1. surface reaction CHCHCCHCH* → CHCHCCHC* + H* over η2-CuAl(001) (Al/Cu termination, b < c < a setting): harmonic transition-state theory on RPBE//rev-vdW-DF2 log10 k_fwd (s⁻¹) at 200 °C -7.0, log10 k_fwd (s⁻¹) at 300 °C -3.4, log10 k_fwd (s⁻¹) at 400 °C -0.9, log10 kb (s⁻¹ per site, unit coverages) at 300 °C 5.7